{"compound": "V4ON3", "space_group": "Pm-3m, no. 221", "method": "r2SCAN", "polycrystalline longitudinal sound velocity [km/s]": 8.816, "transverse elastic wave velocity in the polycrystal [km/s]": 4.460, "elastic-constant Debye temperature T_D [K]": 723.6}
{"compound": "bct elemental silicon", "space_group": "I4/mmm, no. 139", "lab value": "Si (Fd-3m): bulk modulus 99 GPa (experimental reference value)", "method": "GFN1-xTB (tight binding)", "bulk modulus [GPa]": 78}